Simulation summary

Calculations on one F atom replacing one O atom in a-InGaZnO4 at a reduced density of 5.53 g/cm³ (first coordination shell of the O site before defect formation: Zn 2.07 Å, In 2.09 Å, In 2.15 Å, Zn 2.17 Å) with DD-PBE0 (remark: a learned potential made the glass; not checked against measurements; one site in one model) yield a V_O filling energy per ½F2 (charge 0 vacant, +1 occupied, εF at the CBM, negative if energy is released) of -3.77 eV and a V_O filling energy per ½F2 (charge +2 vacant, +1 occupied, εF at the CBM, negative if energy is released) of -4.98 eV.